We ran CCSD(T)//ωB97X-D3(BJ) on the gas-phase dissociative electron attachment e⁻ + BMe(PH3) → B(PH3) + CH3⁻ (remark: not checked against measurements; a ground state's spin is unsure) and found that its thermochemical onset at 0 K is 3.46 eV.
When the reaction MoO2Cl2 → MoO2Cl* + Cl* at a full inhibitor layer of pyridine (bound by pyridine → pyridine*; 2.5 per nm²) on bare Ru(0001) surface (surface cell area 1.57 nm²) is calculated with optB88-vdW//r2SCAN+rVV10 (remark: not checked against measurements; the inhibitors move aside, over an unknown barrier), the reaction energy with the products still adsorbed, referenced to the separated reactants is -2.78 eV.
When HCl/TiO2(110) (rutile, 7.8 molecules nm⁻² adsorbed on the clean surface) (1.15 nm² supercell) is calculated with r2SCAN+rVV10 (remark: a rebuilt layer, which a real surface needn't reach; from a provisional projection; sensitive to the slab's thickness), the average H–O ICOHP of added H bonded to 1 O is -8.65 eV and the mean BO(H–O) by ICOBI, added H bonded to 1 O is 0.68.
We ran HSE06 + one-dimensional multiphonon theory on Rh on Ga's site in InGaZnO4 (space group P2/m) (with its cations ordered, net spin 1 μB at charge +1 and 2 μB at charge 0) (remark: from an extrapolated curve; such values missed their lab check badly, and real capture can be far faster) and found that its hole trapping cross-section at 300 K, direct multiphonon mechanism, trap charge 0 before capture is 3.8e-17 cm², its hole trapping cross-section at 150 K, direct multiphonon mechanism, trap charge 0 before capture is 4.2e-17 cm², its hole trapping cross-section at 450 K, direct multiphonon mechanism, trap charge 0 before capture is 3.7e-17 cm², its nonradiative hole capture coefficient at 300 K, direct multiphonon emission, for a centre initially in charge state 0 is 3.1e-10 cm³/s and its thermal activation energy of σp near 300 K, hole capture by the defect in charge state 0 is 0.00 eV.
We ran r2SCAN-D4//PBE0-D3(BJ) on the gas-phase reaction Y(OEt)3 → YH(OEt)2 + MeCHO (remark: not checked against measurements) and found that its ΔrH(298 K) is 245.1 kJ/mol.
When the gas-phase F-loss channel [ReF4]⁺ → [ReF3]⁺ + F is calculated with ωB97M-V//ωB97X-D3(BJ) (remark: not checked against measurements), the E_diss at 0 K is 3.77 eV.
We ran transition-state theory on rev-vdW-DF2//r2SCAN+rVV10 on the reaction Ru(PhEt)(Et-chd) → RuC8H12(H)* + C8H10* (addition of the surface's N-H to its Et-chd ligand and its Ru, with what it took from the surface in brackets, in which further bonds part too; Ru(PhEt)(Et-chd) = (1-ethyl-1,4-cyclohexadiene)(ethylbenzene)ruthenium) on β-Si3N4(0001) surface terminated with 6.0 OH nm⁻² and 6.0 NH nm⁻² (10 Pa gas pressure, 1.50 nm² cell) (remark: this method missed its lab check on sticking probabilities; a by-product's leaving isn't counted; a higher saddle may lie on the way; a lower path may exist; a spin crossing wasn't calculated; other bonds change too; the path runs on past a lower product; the product can fall back, so it assumes a further step that takes 1 s; the slab has a lower form; with estimated vibrations) and found that its lg(r_net / s⁻¹) per site, competing pathways excluded, T = 150 °C is -32.7, its lg(r_net / s⁻¹) per site, competing pathways excluded, T = 250 °C is -29.5, its lg(r_net / s⁻¹) per site, competing pathways excluded, T = 350 °C is -27.3 and its lg(r_net / s⁻¹) per site, competing pathways excluded, T = 450 °C is -25.6.
When Si-H cleavage by OH⁻(aq) in SiF3-H (associative alternative to the lowest reaction path identified, at 1 M etchant with 3 more explicit waters) is calculated with r2SCAN-D4/SMD//B3LYP-D4 (remark: this method missed its lab check; rough, as a constrained structure stands in for a saddle), the Gibbs energy of activation at 25 °C taken as the largest increase from the reactants or any preceding minimum is 77.8 kJ/mol.
When the unimolecular decomposition TiCl3(O2CH)⁻ → Cl⁻ + TiCl2(O2CH) in vacuum is calculated with ωB97M-V//ωB97X-D3(BJ) (remark: not checked against measurements), the E_diss at 0 K is 2.50 eV.
We ran transition-state theory on CCSD(T)//ωB97M-V on the gas-phase reaction PH2(CF3) → PH + CHF3 (remark: not checked against measurements; the products need a change of spin) and found that its lg(k∞/s⁻¹) at T = 200 °C is -20.1, its lg(k∞/s⁻¹) at T = 300 °C is -14.2 and its lg(k∞/s⁻¹) at T = 400 °C is -10.0.
We ran PBEsol on the [001]-oriented step edge on the (110) face of ruthenium aluminide (space group Pm-3m, cubic) (one-layer step without reconstruction, taken from a (320) vicinal with 10.5 Å terraces, most stable PBEsol edge at the centre of the chemical potential window, lowest coordination at Al (CN 8), 0.5 more Al per period along the step than bulk and terraces account for) and found that its reduction in step energy per period due to relaxation is 190 meV, its excess broken bonds over the flat terrace per repeat unit of the step edge (bond length ≤ 3.09 Å) is 2, its periodicity L along the step direction is 2.98 angstrom and its height difference between adjacent terraces is 2.11 angstrom.
When the ligand transfer F* + SiCl4 → Cl* + SiFCl3, which hands Cl to a top Hf atom (originally bonded to 5 F and 3 O; already with 2 Cl in place of as many F; already 2.8 Å from its original site) on fluorinated (-111) facet of m-HfO2 carrying 18.3 F per square nanometre (1.31 nm² supercell) is calculated with transition-state theory on RPBE//r2SCAN+rVV10 (remark: r2SCAN+rVV10 missed its lab check on barriers; a higher saddle may lie on the way; the barrier may be largely the molecule's release from another site; the starting surface has a lower form; the surface is metastable, as it has a lower form), the log10 r (r in s⁻¹ per free site) from the gas phase at 1 Torr, 150 °C is -22.2, the log10 r (r in s⁻¹ per free site) from the gas phase at 1 Torr, 250 °C is -17.9 and the log10 r (r in s⁻¹ per free site) from the gas phase at 1 Torr, 350 °C is -14.9.
When the overall reaction PtCl2(CO)2(g) + 4 SiH3Cl(g) = PtSi(s) + 3 SiCl2(g) + 2 CO(g) + 6 H2(g) is calculated with RPBE//rev-vdW-DF2 (remark: this method missed its lab check, putting depositions too far uphill), the ΔE_rxn (electronic) is 2.43 eV, the free energy of reaction, ΔGr, at 200 °C and a partial pressure of 1 bar for each gas is -1.62 eV, the free energy of reaction, ΔGr, at 300 °C and a partial pressure of 1 bar for each gas is -2.37 eV and the free energy of reaction, ΔGr, at 400 °C and a partial pressure of 1 bar for each gas is -3.13 eV.
We ran LAK on r2SCAN geometries on an O atom (neighbours Ga at 1.85 Å (which has 4 O), Ga at 1.86 Å (4 O), Ga at 1.93 Å (3 O); 3.13 Å from the defect) at an O vacancy (charge 0; the missing O was bonded to 3 Ga; nearest metals Ga at 1.4 Å, Ga at 1.6 Å, Ga at 2.3 Å, Ga at 3.4 Å and Zn at 3.4 Å) in amorphous Ga-Zn oxide (Ga:Zn = 2:1) (remark: such values missed their lab check; a learned potential made the glass) and found that its C_Q(¹⁷O) is 5.65 MHz and its ηQ is 0.19.
We ran HSE06 ΔSCF on r2SCAN+rVV10 geometries on an F atom (bonded to W; F-W 1.82 Å; one of 2 alike) of intact adsorbed WF6 on clean AlN(10-10) (coverage 1.08 × 10¹⁴ cm⁻²) (remark: not checked against measurements; partly dissociated, with a bond stretched by over 18%; at best metastable, as a reacted form is lower; less sure, as electrons probably drifted into a level that the hole pulls down) and found that its F 1s core-electron binding energy shift (ΔCEBE) relative to F bound to W in an isolated WF6 molecule is -2.38 eV.
We ran r2SCAN + harmonic transition-state theory on interstitial H diffusion in Ir-Al compound IrAl (space group Pm-3m, cubic) (1 × 10⁵ Pa H2, excl. tunneling, ideal dilute solution assumed with no compound forming) (remark: not checked against measurements; the real crystal is probably full of vacancies, unlike this ideal one) and found that its log10 P (permeability in atoms/m/s, T = 100 °C) is -12.5, its log10 P (permeability in atoms/m/s, T = 400 °C) is 1.8 and its log10 P (permeability in atoms/m/s, T = 800 °C) is 8.4.
We ran r2SCAN on an O atom (bonded to 2 Ga and 1 Zn; 3.61 Å from the defect) at an O vacancy (charge +2; the missing O was bonded to 1 In, 1 Ga and 1 Zn; nearest metals Zn at 1.7 Å, Ga at 2.0 Å, In at 2.3 Å, Ga at 2.6 Å and Ga at 2.8 Å) in amorphous indium gallium zinc oxide with an atomic ratio of In:Ga:Zn = 1:3:2 (remark: such values missed their lab check; a learned potential made the glass) and found that its C_Q(¹⁷O) is 4.22 MHz and its ηQ is 0.21.
We ran B3LYP-D4/C-PCM with no outer waters on MoO2(C3H2O4)(OH)(H2O)⁻ (aq) (distorted octahedral, singlet, ligand bound by 2 carboxyl O; ligand, in any protonation state: malonate) and found that its shortest molybdenum–carboxyl oxygen bond length is 2.035 angstrom, its d_max(Mo–O_carboxyl) is 2.159 angstrom, its shortest bond length from Mo to oxo is 1.703 Å, its longest bond length from Mo to oxo is 1.710 Å, its Mo–O(hydroxo) bond length is 1.916 angstrom and its Mo–OH2 bond length is 2.428 angstrom.
We ran PBEsol on (Mg, Si)-codoped w-AlN with Mg on 25% and Si on 25% of cation sites (zero pressure, one Al24Mg12Si12N48 SQS) (remark: the same calculation in r2SCAN+rVV10 missed its lab check) and found that its thickness-extensional coupling factor squared, k_t² is 7.8 %.
When MoO2Cl2 adsorbed on the Si-terminated Mo5Si3(110) surface is calculated with r2SCAN+rVV10//rev-vdW-DF2 (remark: the same calculation in rev-vdW-DF2 missed its lab check on binding energies), the ΔG_ads (harmonic approximation, 200 °C, 10 Pa) is -1.51 eV, the ΔG_ads (harmonic approximation, 300 °C, 10 Pa) is -1.21 eV and the ΔG_ads (harmonic approximation, 400 °C, 10 Pa) is -0.91 eV.
We ran r2SCAN+rVV10 on the reaction MeSO3H → O3SMe* + H* (by O-H scission, opening one of the surface's Si-O bonds; MeSO3H = methanesulfonic acid) on methylated amorphous SiO2 with 2.8 × 10¹⁴ Si-CH3/cm² and 1.4 × 10¹⁴ OH/cm² (SiOCH model) (surface cell area 1.45 nm²) (remark: one patch of a glass that a learned potential made; the slab may have a lower form) and found that its newly formed H-O bond length in the product is 0.96 angstrom and its newly formed O-Si bond length in the product is 1.67 angstrom.
When gaseous Zr(OMe)3(SMe) (name: (methanethiolato)trimethoxozirconium) is calculated with ωB97M-V//ωB97X-D3(BJ) (remark: not checked against measurements; the ion is at best metastable), the vertical detachment energy of the anion is 1.16 eV.
We ran B2GP-PLYP-D3(BJ)//ωB97X-D3(BJ) on the gas-phase dissociative ionization e⁻ + ReOBr → ReO + Br⁺ + 2 e⁻ (remark: not checked against measurements; a ground state's spin is unsure; lacks the spin-orbit correction) and found that its thermochemical onset at 0 K is 15.95 eV.
We ran PBE0-D3(BJ)//ωB97X-D3(BJ) on the gas-phase dissociative ionization e⁻ + Ir(hfac)(CO) → Ir(hfac) + CO⁺ + 2 e⁻ (hfac: hexafluoroacetylacetonato) (remark: not checked against measurements) and found that its thermochemical onset at 0 K is 17.10 eV.
We ran r2SCAN on interstitial B at the Σ11 (113)[1-10] symmetric tilt grain boundary in fluorite CoSi2 (1.07 at/nm² of solute) (remark: not checked against measurements) and found that its segregation energy at the most favourable site relative to the corresponding bulk CoSi2 site, negative if bound is -1.56 eV.
When monoclinic (P21/c) HfO2 with Al on 12.5% of the cation sites, Ge on 6.25% of the cation sites and compensating vacancies on 3.12% of the O sites (stress-free, one quasi-random Hf26Al4Ge2O62 cell) is calculated with HSE06, the direction-averaged clamped-strain static permittivity is 17.8, the lowest principal clamped static permittivity ε^S is 15.7, the second-largest principal static permittivity at constant strain is 18.1 and the highest principal static k value at fixed strain is 19.6.
We ran G0W0@r2SCAN + r2SCAN relaxation energies on interstitial Ru in diamond-cubic Ge (space group Fd-3m) (remark: an unsure finite-size correction; a lower state may be missing; spin-orbit coupling matters here, and is left out; less sure for a partly filled d or f shell; not converged with the cell's size; not checked against measurements) and found that its acceptor ionization energy (−/0) is 0.48 eV.
We ran r2SCAN+rVV10 on the reaction GaCl3(g) → GaCl2* + Cl* (dissociative adsorption; GaCl2 goes to the Ga adatom and Cl to the Ga rest atom) at an adatom and the nearest rest atom (bare Ga and bare Ga) on bare GaN(0001)-2×2 surface with Ga adatoms (1.05 nm² supercell) (remark: the saddle may be that of another motion) and found that its zero-point energy correction to the activation energy from the adsorbed state is -0.01 eV and its ZPE correction to the transition state energy, referenced to the separated reactants is 0.02 eV.
When the In–In complex (In_Si–In_Si) in silicon (S = 1/2 center, net charge -1, point symmetry ~D3d) is calculated with PBEsol on HSE06 geometries, the integrated spin density summed over all In sites is 0.40 electrons and the integrated spin density summed over all Si sites is 0.60 electrons.
When adsorbed Al(CH3)2Cl on Cu(111) is calculated with r2SCAN+rVV10//rev-vdW-DF2 (remark: the same calculation in rev-vdW-DF2 missed its lab check), the chemisorption or physisorption energy (negative if bound) is -1.36 eV and the energy of formation from Al(s), CH4(g), HCl(g) and H2(g) is -1.14 eV.
When the reaction O-H* + HfCl4 → O-HfCl3* + HCl on hydroxylated m-ZrO2(-111) slab carrying 4.5 bridging OH per nm² (10 Pa gas pressure, 1.33 nm² cell) is calculated with transition-state theory on rev-vdW-DF2//r2SCAN+rVV10 (remark: this method missed its lab check on sticking probabilities; a higher saddle may lie on the way; an unconfirmed saddle; the saddle covers only part of the step; the saddle may be that of another motion; with estimated vibrations), the decadic logarithm of the reverse reaction rate constant, k in s⁻¹, at 250 °C is 10.8 and the log10 of the reaction probability per surface collision at 250 °C is 0.0.
We ran r2SCAN on V_O near the nitrided SiO2/polar-face 4H-SiC interface (5.5 Å inside amorphous SiO2 from interface 1 between nitrided SiO2 and the (0001) Si face of 4H-SiC, 2-fold Si-coordinated site) (remark: one site in one model; shallow levels aren't counted) and found that its charge state stable throughout the bandgap of 4H-SiC is 0.00 e.